| Formula | System | Theory | Remark | Result |
|---|---|---|---|---|
| wurtzite-structure AlN containing 4.17 at.% calcium and 2.08 at.% tantalum relative to total cations | stress-free, one quasi-random Al45Ca2TaN48 cell, uniform polarization reversal through the layered hexagonal structure | DFT-LDA | not checked against measurements | activation barrier for ferroelectric switching 168.5 meV per formula unit; energy of the switched state relative to the initial state, with the dopant sites unchanged 1.9 meV per formula unit; Ps = ΔP/2 along the c axis 131.8 μC/cm2 |
| ZrO2 (polar orthorhombic Pca2₁) doped with Sr on 3.12% of the cation sublattice and charge-balanced by vacancies on 1.56% of O sites | (111) film at -3% biaxial strain, one quasi-random Zr31SrO63 cell, uniform polarization reversal with oxygen crossing the cation planes, through Pbcm | r²SCAN | not checked against measurements | activation barrier for ferroelectric switching 113.5 meV per formula unit; energy of the switched state relative to the initial state, with the dopant sites unchanged -2.3 meV per formula unit; Ps = ΔP/2 along the c axis 63.4 μC/cm2 |
| HfO2 in the polar orthorhombic Pca2_1 phase | (101) film at 0% biaxial strain, uniform polarization reversal through the tetragonal structure | HSE06 on r²SCAN+rVV10 geometries | not checked against measurements | activation barrier for ferroelectric switching 83.2 meV per formula unit |
| layer-ordered wurtzite GaN with Sc on 41.7% of cation sites, filling one basal plane after the next adjacent one | stress-free, Ga28Sc20N48 cell, lowest unconstrained path found for polarization reversal in 48 formula units | DFT-LDA | not checked against measurements | activation barrier for ferroelectric switching 71.7 meV per formula unit |
| wurtzite-structure GaN containing 16.7 at.% calcium and 16.7 at.% germanium relative to total cations | stress-free, one quasi-random Ga32Ca8Ge8N48 cell, lowest unconstrained path found for polarization reversal in 48 formula units | r²SCAN | not checked against measurements | activation barrier for ferroelectric switching 77.0 meV per formula unit |
| HfO2 doped with 12.5% V (cation-site basis) in the polar orthorhombic Pca2_1 phase, with 3.12% cation vacancies (cation-site basis) as charge compensation | stress-free, one quasi-random Hf27V4O64 cell, uniform polarization reversal through the tetragonal structure | GGA-PBEsol | not checked against measurements; the tetragonal structure is distorted | activation barrier for ferroelectric switching 91.1 meV per formula unit; energy of the switched state relative to the initial state, with the dopant sites unchanged 47.4 meV per formula unit; Ps = ΔP/2 along the c axis 40.9 μC/cm2 |
| wurtzite Ga0.75Sc0.25N with Lu on 8.33% of the cation sites | stress-free, one quasi-random Ga32Sc12Lu4N48 cell, lowest unconstrained path found for polarization reversal in 48 formula units | GGA-PBEsol | not checked against measurements | activation barrier for ferroelectric switching 76.6 meV per formula unit |
| ZrO2 (polar orthorhombic Pca2₁) doped with Mg on 3.12% of the cation sublattice and charge-balanced by vacancies on 1.56% of O sites | (111) film at -3% biaxial strain, one quasi-random Zr31MgO63 cell, uniform polarization reversal with the polar and spacer layers swapping roles | r²SCAN+rVV10 | not checked against measurements | activation barrier for ferroelectric switching 34.2 meV per formula unit; energy of the switched state relative to the initial state, with the dopant sites unchanged 31.6 meV per formula unit; Ps = ΔP/2 along the c axis 53.4 μC/cm2; Ps along the film normal 32.3 μC/cm2 |
| polar orthorhombic (Pca21) HfO2 with Ni on 3.12% of the cation sites and compensating vacancies on 1.56% of the O sites | stress-free, one quasi-random Hf31NiO63 cell, lowest unconstrained path found for polarization reversal in 32 formula units | HSE06 on r²SCAN+rVV10 geometries | not checked against measurements | activation barrier for ferroelectric switching 67.8 meV per formula unit |
| wurtzite Al0.75Sc0.25N with Lu on 12.5% of the cation sites | stress-free, one quasi-random Al30Sc12Lu6N48 cell, lowest unconstrained path found for polarization reversal in 48 formula units | DFT-LDA | not checked against measurements | activation barrier for ferroelectric switching 54.6 meV per formula unit |
| wurtzite-structure AlN containing 16.7 at.% zinc and 8.33 at.% tantalum relative to total cations | stress-free, one quasi-random Al36Zn8Ta4N48 cell, uniform polarization reversal through the layered hexagonal structure | r²SCAN | not checked against measurements | activation barrier for ferroelectric switching 214.4 meV per formula unit; energy of the switched state relative to the initial state, with the dopant sites unchanged 2.5 meV per formula unit; Ps = ΔP/2 along the c axis 130.8 μC/cm2 |
| polar o-HfO2 co-doped on the cation sublattice with Y (3.12%) and Ta (3.12%) | stress-free, one quasi-random Hf30YTaO64 cell, uniform polarization reversal through the tetragonal structure | r²SCAN+rVV10 | not checked against measurements | activation barrier for ferroelectric switching 78.2 meV per formula unit; energy of the switched state relative to the initial state, with the dopant sites unchanged -1.7 meV per formula unit; Ps = ΔP/2 along the c axis 53.8 μC/cm2 |
| wurtzite-structure GaN with 25% of its cation sites occupied by Sc | (0001) film at 0% biaxial strain, one quasi-random Ga36Sc12N48 cell, lowest unconstrained path found for polarization reversal in 48 formula units | HSE06 on r²SCAN+rVV10 geometries | not checked against measurements | activation barrier for ferroelectric switching 90.1 meV per formula unit |
| polar o-HfO2 co-doped on the cation sublattice with Al (3.12%) and Nb (3.12%) | stress-free, one quasi-random Hf30AlNbO64 cell, uniform polarization reversal with oxygen crossing the cation planes, through Pbcm | r²SCAN | not checked against measurements | activation barrier for ferroelectric switching 174.3 meV per formula unit; energy of the switched state relative to the initial state, with the dopant sites unchanged -2.0 meV per formula unit; Ps = ΔP/2 along the c axis 72.4 μC/cm2 |
| polar orthorhombic (Pca21) HfO2 with Mn on 6.25% of the cation sites and compensating vacancies on 3.12% of the O sites | stress-free, one quasi-random Hf30Mn2O62 cell, uniform polarization reversal through the tetragonal structure | DFT-LDA | not checked against measurements | activation barrier for ferroelectric switching 53.4 meV per formula unit; energy of the switched state relative to the initial state, with the dopant sites unchanged 21.1 meV per formula unit; Ps = ΔP/2 along the c axis 49.0 μC/cm2 |
| Hf0.5Zr0.5O2 (polar orthorhombic Pca2₁) doped with Mn on 3.12% of the cation sublattice and charge-balanced by vacancies on 1.56% of O sites | stress-free, one quasi-random Zr16Hf15MnO63 cell, uniform polarization reversal with oxygen crossing the cation planes, through Pbcm | r²SCAN | not checked against measurements | activation barrier for ferroelectric switching 156.3 meV per formula unit; energy of the switched state relative to the initial state, with the dopant sites unchanged 0.7 meV per formula unit; Ps = ΔP/2 along the c axis 67.2 μC/cm2 |
| polar orthorhombic (Pca21) Hf0.5Zr0.5O2 with Y on 6.25% of the cation sites, Ga on 6.25% of the cation sites and compensating vacancies on 3.12% of the O sites | stress-free, one quasi-random Hf14Zr14Y2Ga2O62 cell, uniform polarization reversal with oxygen crossing the cation planes, through Pbcm | GGA-PBEsol | not checked against measurements | activation barrier for ferroelectric switching 143.3 meV per formula unit; energy of the switched state relative to the initial state, with the dopant sites unchanged 45.2 meV per formula unit; Ps = ΔP/2 along the c axis 70.8 μC/cm2 |
| orthorhombic Pca2_1 Hf0.5Zr0.5O2 with Al and Ti on 12.5% and 6.25% of the cation sites and compensating V_O on 3.12% of the O sites | stress-free, one quasi-random Hf13Zr13Al4Ti2O62 cell, uniform polarization reversal with the polar and spacer layers swapping roles | r²SCAN | not checked against measurements; a more distorted form of the stress-free polar phase is lower | activation barrier for ferroelectric switching 35.9 meV per formula unit; energy of the switched state relative to the initial state, with the dopant sites unchanged 3.7 meV per formula unit; Ps = ΔP/2 along the c axis 36.6 μC/cm2 |
| wurtzite-structure Al0.75Sc0.25N with 16.7% of its cation sites occupied by Y | (0001) film at 0% biaxial strain, one quasi-random Al28Sc12Y8N48 cell, uniform polarization reversal through the layered hexagonal structure | HSE06 on r²SCAN+rVV10 geometries | not checked against measurements | activation barrier for ferroelectric switching 232.6 meV per formula unit |
| silicon-doped Pca2_1 HfO2 (6.25% of cation sites) with the dopants filling neighbouring cation planes perpendicular to the polar c axis successively | stress-free, Hf30Si2O64 cell, uniform polarization reversal through the tetragonal structure | DFT-LDA | not checked against measurements; the tetragonal structure is distorted | activation barrier for ferroelectric switching 23.8 meV per formula unit; energy of the switched state relative to the initial state, with the dopant sites unchanged 0.0 meV per formula unit; Ps = ΔP/2 along the c axis 49.1 μC/cm2 |
| Hf0.5Zr0.5O2 (polar orthorhombic Pca2₁) doped with Al on 6.25% of the cation sublattice and charge-balanced by vacancies on 1.56% of O sites | (001) film at +2% biaxial strain, one quasi-random Hf15Zr15Al2O63 cell, uniform polarization reversal with oxygen crossing the cation planes, through Pbcm | HSE06 on r²SCAN+rVV10 geometries | not checked against measurements | activation barrier for ferroelectric switching 204.4 meV per formula unit |
| polar orthorhombic (Pca21) Hf0.5Zr0.5O2 with Nb on 12.5% of the cation sites and compensating vacancies on 3.12% of the cation sites | stress-free, one quasi-random Zr14Hf13Nb4O64 cell, uniform polarization reversal with the polar and spacer layers swapping roles | r²SCAN+rVV10 | not checked against measurements; the band's highest image may be no saddle | activation barrier for ferroelectric switching 57.1 meV per formula unit |
| polar orthorhombic (Pca21) ZrO2 with Ce on 6.25% of the cation sites | (111) film at -1% biaxial strain, one quasi-random Zr30Ce2O64 cell, uniform polarization reversal through the tetragonal structure | r²SCAN | not checked against measurements | activation barrier for ferroelectric switching 33.7 meV per formula unit; energy of the switched state relative to the initial state, with the dopant sites unchanged 5.2 meV per formula unit; Ps = ΔP/2 along the c axis 51.1 μC/cm2 |
| wurtzite GaN with B on 16.7% of the cation sites | (0001) film at +3% biaxial strain, one quasi-random Ga40B8N48 cell, lowest unconstrained path found for polarization reversal in 48 formula units | r²SCAN+rVV10 | not checked against measurements | activation barrier for ferroelectric switching 98.5 meV per formula unit |
| polar o-HfO2 co-doped on the cation sublattice with Sc (3.12%) and Nb (3.12%) | stress-free, one quasi-random Hf30ScNbO64 cell, uniform polarization reversal through the tetragonal structure | DFT-LDA | not checked against measurements | activation barrier for ferroelectric switching 75.6 meV per formula unit; energy of the switched state relative to the initial state, with the dopant sites unchanged -0.1 meV per formula unit; Ps = ΔP/2 along the c axis 57.1 μC/cm2 |
| Hf0.5Zr0.5O2 (polar orthorhombic Pca2₁) doped with Pb on 3.12% of the cation sublattice and charge-balanced by vacancies on 1.56% of O sites | stress-free, one quasi-random Zr16Hf15PbO63 cell, uniform polarization reversal through the tetragonal structure | r²SCAN+rVV10 | not checked against measurements | activation barrier for ferroelectric switching 62.9 meV per formula unit; energy of the switched state relative to the initial state, with the dopant sites unchanged 42.8 meV per formula unit; Ps = ΔP/2 along the c axis 48.4 μC/cm2 |
| Hf0.5Zr0.5O2 (polar orthorhombic Pca2₁) doped with Gd on 6.25% of the cation sublattice and charge-balanced by vacancies on 1.56% of O sites | (001) film at -3% biaxial strain, one quasi-random Hf15Zr15Gd2O63 cell, uniform polarization reversal with the polar and spacer layers swapping roles | HSE06 on r²SCAN+rVV10 geometries | not checked against measurements | activation barrier for ferroelectric switching 50.1 meV per formula unit |
| polar orthorhombic (Pca21) HfO2 with Sr on 3.12% of the cation sites and compensating vacancies on 1.56% of the O sites | (001) film at +1% biaxial strain, one quasi-random Hf31SrO63 cell, uniform polarization reversal through the tetragonal structure | r²SCAN+rVV10 | not checked against measurements; the tetragonal structure is no minimum here, so the path may pass by others | activation barrier for ferroelectric switching 77.2 meV per formula unit; energy of the switched state relative to the initial state, with the dopant sites unchanged 26.7 meV per formula unit; Ps = ΔP/2 along the c axis 46.0 μC/cm2 |
| wurtzite AlN with B on 4.17% of the cation sites | (0001) film at -3% biaxial strain, one quasi-random Al46B2N48 cell, uniform polarization reversal through the layered hexagonal structure | DFT-LDA | not checked against measurements | activation barrier for ferroelectric switching 647.0 meV per formula unit; energy of the switched state relative to the initial state, with the dopant sites unchanged 0.0 meV per formula unit |
| polar o-Hf0.5Zr0.5O2 co-doped on the cation sublattice with Y (6.25%) and Ta (6.25%) | stress-free, one quasi-random Hf14Zr14Y2Ta2O64 cell, lowest unconstrained path found for polarization reversal in 32 formula units | r²SCAN | not checked against measurements | activation barrier for ferroelectric switching 45.6 meV per formula unit |
| germanium-doped wurtzite AlN (18.8% of the cation sites) with 6.25% compensating cation vacancies | stress-free, one quasi-random Al36Ge9N48 cell, lowest unconstrained path found for polarization reversal in 48 formula units | r²SCAN | not checked against measurements | activation barrier for ferroelectric switching 68.4 meV per formula unit |
| wurtzite-structure AlN with 8.33% of its cation sites occupied by La | (0001) film at 0% biaxial strain, one quasi-random Al44La4N48 cell, uniform polarization reversal through the layered hexagonal structure | r²SCAN+rVV10 | not checked against measurements | activation barrier for ferroelectric switching 446.0 meV per formula unit; energy of the switched state relative to the initial state, with the dopant sites unchanged 1.0 meV per formula unit; Ps = ΔP/2 along the c axis 127.2 μC/cm2 |